Computed values

We ran r2SCAN on r2SCAN+rVV10 geometries on a vacuum-separated ZrO2 (001) slab containing 6 cation layers and constructed from the monoclinic structure (space group P21/c) (2×1 cell, bare, doped with 2 Gd for Zr and 1 O vacancy per 54 Å² cell, dopants in the second cation layer) (remark: the same calculation in r2SCAN+rVV10 missed its lab check; includes a lasting rearrangement of the host; includes the doped film's leaving its phase with the dopants in the middle) and found that its dopant segregation energy ΔE_seg from the slab centre (negative when favoured) is -0.296 eV per Gd.